First-principles data

Q: What does PET-OMat-S (machine-learned potential) give for Ag2CdGeS4 in I-42m (-1% uniaxial strain along [100])?
A: The min. optical phonon freq. at Γ (imag. as negative) is 38.53 cm-1.

Task: estimate the HSE06 result for AgNi₃Al₄ in Cmmm, #65.
Answer: mean density of states in a window of roughly ±0.2 eV centred on E_F 0.243 states/eV per atom, Voigt–Reuss–Hill shear modulus 66.45 GPa, Young's modulus E in the Hill approximation 173.7 GPa, Poisson's ratio (Voigt–Reuss–Hill average) 0.307, v_L (polycrystal) 6.136 km s⁻¹ and aggregate shear-wave velocity V_S 3.238 km s⁻¹